DFT results

Compound; Space group; System; Method; Remark; Result
an extra W atom in amorphous Zr2Al2O7; -; Fermi level at mid-gap; r2SCAN+rVV10 on r2SCAN geometries; "not checked against measurements; a learned potential made the glass"; most stable charge state 5 e
adsorbed CH3CH2CH2CH3 on Ir(100); -; -; rev-vdW-DF2; this method missed its lab check; "adsorption energy (negative if bound) -0.57 eV; formation energy (against CH4(g) and H2(g)) 1.39 eV"
a-In-Ga-Zn-O (In:Ga:Zn = 1:1:4) containing an H_i defect; -; N = 156 atoms, sample 2, EF − E_CBM = 0, with respect to ½H2; HISS; "a learned potential made the glass; not checked against measurements"; formation energy at the most stable site (charge -1, counting only the hydride at -1) 0.25 eV
gaseous Rh(acac)(CO); -; name: (acetylacetonato)(carbonyl)rhodium; ωB97M-V//ωB97X-D3(BJ); -; "Rh 4d share of the extra electron's orbital in the relaxed anion 52 %; Rh 5s share of the extra electron's orbital in the relaxed anion 31 %; O 2p share of the extra electron's orbital in the relaxed anion 6 %"
clean Mo(110); -; "band of the up-and-down vibration of H bonded to three Mo (mixed with the in-plane vibration of H bonded to three Mo; one mode per cell) at the reacting site before the step NMe2* + H* → HNMe2 (earlier: HNMe2 dissociates at a bond to H), simulation cell of 1.1 nm²"; PBEsol; not checked against measurements; infrared intensity (per cell, field normal to the surface) 0.6 km/mol
ZrF4(100) in the β phase; -; ligand transfer F* + SiBr4 → Br* + SiFBr3, which hands Br to a top Zr atom (originally bonded to 6 F), cell area 1.54 nm²; r2SCAN+rVV10; this method missed its lab check on barriers; "activation barrier (from the adsorbed state) 0.77 eV; transition-state energy (relative to the separated reactants) 0.20 eV; reverse barrier (from the adsorbed products) 0.92 eV; overall barrier (largest rise from any state to a later one, desorption included) 0.77 eV"
zinc-blende GaAs; F-43m; Sn on Ga's site next to a vacancy of Ga, charge 0, spin 1, about Cs symmetry, nucleus: As with 4 Ga at 2.45 to 2.48 Å, 6.84 Å from the atom with the most spin, mean of 2 alike; HSE06; "probably depends on the cell's size; the isotropic part lacks core polarization; in a test radical the isotropic part was over 25% off the all-electron value"; "principal ⁷⁵As hyperfine value (smallest in size) -2.09 MHz; principal ⁷⁵As hyperfine value (middle in size) -2.49 MHz; principal ⁷⁵As hyperfine value (largest in size) 23.9 MHz"
ordered Hf0.5Zr0.5O2; Pc, No. 7; N_O–Al_Zr pair, orthorhombic (polar), (001) planes occupied alternately by Hf and Zr, defect charge +3, O site with CN = 3, C1 local symmetry; RPBE at r2SCAN's lattice; -; "mean distance from N to 2 O neighbours (for the defect's N) 1.361 Å; mean distance from Al to 3 O neighbours (for the defect's Al) 1.833 Å"